Zr (Ibam) by r²SCAN → formation enthalpy 0.0 eV per atom